DFT results

At the r²SCAN level, γ-MnP4 shows a mean static relative permittivity εs of 21.9, an average polar phonon energy of 49 meV and an average phonon energy of 42 meV.